gas-phase reaction Sc(Me-amd)3 → Sc(Me-amd)2(CH3) + CH3NCNCH3, Me-amd: N,N'-dimethylacetamidinate / ωB97M(2)//PBE0-D3(BJ) (remark: not checked against measurements) / ΔH_298K of reaction: 282.7 kJ mol⁻¹
Mo(NtBu)2(NMe2)2 adsorbed on dried amorphous SiO2, with strained, exposed Si and 1.4 free OH per nm², non-dissociative adsorption, θ = 0.34 nm⁻² / r2SCAN+rVV10 (remark: this method missed its lab check; one small patch, and a learned potential made the glass; the surface is metastable, as it has a lower form) / adsorption energy, defined as E(adsorbate/surface) − E(surface) − E(free adsorbate): -3.35 eV